Si<sub>23.7</sub>La<sub>8.6</sub>Sr<sub>3.6</sub>O<sub>64</sub> glass | r²SCAN+U with HSE06's shift (remark: a learned potential made the glass) | calculated band gap energy by the Tauc method 6.360 eV | RI at 633 nm 1.669
trigonal Ba<sub>3</sub>SrSi<sub>2</sub>O<sub>8</sub> [P-3m1], conduction electrons | HSE06+SOC | (PF/τ)_max (300 K, abs(S) ≥ 100 μV/K) 8.5 ×10¹⁰ W/(m K² s)
Y3AuGa12 [P4/mmm], 197Au Mössbauer spectrum | r2SCAN meta-GGA | Au quadrupole splitting 0.50 mm/s | V<sub>zz</sub> at the Au nucleus 4.69 ×10²¹ V/m² | EFG asymmetry parameter η at the Au site 0.00
Bi7Ta3O18 [P1], W on Ta's site, site 1a at 0.83 0.65 0.79 | r²SCAN with HSE06 band edges | zero-phonon line energy E<sub>ZPL</sub> for capture of a hole by the defect with charge 0 2.81 eV | Franck–Condon relaxation energy on hole trapping by the 0 charge state 0.77 eV | average phonon energy for hole capture in charge state 0 78 meV | lower limit on the Huang–Rhys factor for hole capture by a center of charge 0 9.8 | ΔE<sub>b</sub> (classical, nonradiative hole capture, q = 0) 1.36 eV | free-to-bound emission peak (radiative hole capture, initial q = 0) 2.04 eV
orthorhombic Ba<sub>2</sub>SnS<sub>3</sub>F<sub>2</sub> [Pnma], hole-type charge carriers | r²SCAN+SOC | maximum PF/τ at 300 K 9.1 ×10¹⁰ W/(m K² s) | maximum PF/τ at 600 K 18 ×10¹⁰ W/(m K² s) | maximum PF/τ at 900 K 23 ×10¹⁰ W/(m K² s)
rhombohedral ZrNb<sub>2</sub>Mn<sub>9</sub> [R-3m] | r²SCAN+SOC | orbital contribution to the Nb magnetic moment with spins oriented along [0.50 1 0.05] -0.005 Bohr magnetons | orbital contribution to the Nb magnetic moment with spins oriented along [0.50 1 −0.69] -0.006 Bohr magnetons
Sr3Fe2O7 [I4/mmm] | r2SCAN meta-GGA | T<sub>Curie</sub> 104 K | magnetic ordering temperature in the mean-field approximation 775 K | θ<sub>CW</sub> 775 K | magnon bandwidth 234 meV
rhombohedral RhPd<sub>2</sub>AuIn<sub>4</sub> [R-3m], 197Au nuclear gamma resonance (NGR) spectrum | r2SCAN meta-GGA | Au quadrupole splitting 0.47 mm/s | V<sub>zz</sub> at the Au nucleus 4.48 ×10²¹ V/m² | EFG asymmetry parameter η at the Au site 0.00
cubic Sr<sub>6</sub>TiO<sub>8</sub> [Fm-3m], conduction electrons | HSE06+SOC | Seebeck coefficient (1e+18 cm⁻³ doping, 900 K) -679 μV/K | Seebeck coefficient (1e+19 cm⁻³ doping, 900 K) -483 μV/K | Seebeck coefficient (1e+20 cm⁻³ doping, 900 K) -301 μV/K | Seebeck coefficient (1e+21 cm⁻³ doping, 900 K) -166 μV/K
Al11O15N [P1], C on N's site, in the growth that favours it most | r²SCAN with HSE06 band edges | formation energy at the VBM for charge state +2 -0.60 eV
non-crystalline WNiTiAl (atomic ratio W:Ni:Ti:Al = 59:25:9:7) | r2SCAN meta-GGA (remark: a learned potential made the glass) | Young's modulus (Y) 163.142 GPa
cubic SrPd<sub>3</sub>O<sub>4</sub> [Pm-3n], conduction electrons | HSE06+SOC | maximum PF/τ at 300 K 2.8 ×10¹⁰ W/(m K² s) | maximum PF/τ at 600 K 7.6 ×10¹⁰ W/(m K² s) | maximum PF/τ at 900 K 13 ×10¹⁰ W/(m K² s)
Cs2LiAl3F12 [R-3m], O on F's site, site 18h at 0.13 0.87 0.18, in the growth that favours it most | r²SCAN with HSE06 band edges | formation energy at the VBM for charge state 0 1.74 eV
triclinic MnOF<sub>2</sub> [P-1] | r²SCAN+U+rVV10 | d<sub>NN</sub>(O–O) 1.21 Å | closest Mn–F contact distance 2.12 Å
tetragonal V<sub>4</sub>MnNi<sub>15</sub> [P4/mmm] | r²SCAN+SOC | orbital moment per Mn atom (M ∥ c) 0.015 Bohr magnetons | Mn orbital magnetic moment (spin quantization axis along a) 0.015 Bohr magnetons
orthorhombic Y<sub>3</sub>Pd<sub>2</sub>Si<sub>3</sub> [Cmcm], hole-type charge carriers | HSE06+SOC | Seebeck coefficient (1e+20 cm⁻³ doping, 300 K) 2 μV/K | Seebeck coefficient (1e+21 cm⁻³ doping, 300 K) 2 μV/K